First-principles data

Within DFT-r2SCAN, rhombohedral IGZO (ZnInGaO₄) (space group R3m, rhombohedral) is found to have a ΔH_f of -1.9 eV per atom.